Task: estimate the HLE17 result for H2O6P2Zr (P-3m1, No. 164) (+1.6% isotropic strain within the (0001) plane) (remark: doubtful).
Answer: hole mass (harmonic mean over directions) 2.490 m_e

Task: estimate the MS0 result for CrS (P63/mmc) (on the lattice of CrSe).
Answer: net moment 2.00 μB/atom

Q: What does MACE-MPA-0 (machine-learned potential) give for CoIrPd2Sc4 (R-3m, No. 166) (remark: without LO-TO splitting)?
A: The top optical phonon is 233 cm-1.

Task: estimate the PBEsol result for F6NiRb (R-3m, No. 166) (fixed RbPdF6 cell).
Answer: net moment 0.12 μB/atom